Simulation summary

Crystal & System & Method & Remark & Result \\
\hline
the Σ33 (441)[1-10] symmetric tilt grain boundary in fcc Ir & - & DFT-PBEsol & not checked against measurements; the cut leaves faces that lie above the crystal's plain ones & ideal work of separation 5.46 J m-2 \\
Σ5 (210)[001] symmetric tilt grain boundary in rock-salt ZrN & - & RPBE & not checked against measurements & ideal work of separation 2.00 J m-2 \\
the Σ19 (32-50)[0001] symmetric tilt grain boundary in hcp Zr & - & RPBE & not checked against measurements; a lower structure may exist; the work of separation may be too high; may not be converged; may depend on the cell's size & ideal work of separation 2.73 J m-2 \\
Σ83 [11-2]/(735) STGB of an fcc silver bicrystal & - & DFT-PBEsol & not checked against measurements & ideal work of separation 1.69 J m-2 \\
Σ99(771) symmetric tilt grain boundary with rotation axis [1-10] in fcc gold & - & DFT-r2SCAN & not checked against measurements; a lower structure may exist; the work of separation may be too high; may not be converged; may depend on the cell's size & ideal work of separation 1.75 J m-2 \\
the (121) twin boundary in C54 TiSi2 & with a the shortest axis and c the longest & DFT-r2SCAN & not checked against measurements & ideal work of separation 2.51 J m-2 \\
RuAl(110)/H/RuAl(110) sandwich (CsCl-type RuAl, 7.9 H atoms per nm²) & bottom-to-top order, close-packed directions parallel & DFT-r2SCAN & this method missed its lab check; an idealized interface; it has moments that may be an artifact & minimum work of separation 3.48 J m-2 \\
the Σ51 (551)[1-10] symmetric tilt grain boundary in CsCl-type NiAl & - & RPBE & not checked against measurements; the cut leaves faces that lie above the crystal's plain ones; may depend on the cell's size & ideal work of separation 2.27 J m-2 \\
the Σ53 (6-41)[11-2] symmetric tilt grain boundary in fcc Al & - & DFT-r2SCAN & not checked against measurements & ideal work of separation 1.65 J m-2 \\
the (10-13)[1-210] symmetric tilt grain boundary in AlB2-type TiB2 & - & RPBE & not checked against measurements & ideal work of separation 4.68 J m-2 \\
Σ13 (111) twist grain boundary in fcc Cu & - & DFT-r2SCAN & not checked against measurements & ideal work of separation 2.73 J m-2 \\
the Σ3 (111)[1-10] symmetric tilt grain boundary in diamond-cubic Ge & - & DFT-HSE06 & not checked against measurements; may not be converged & ideal work of separation 2.57 J m-2 \\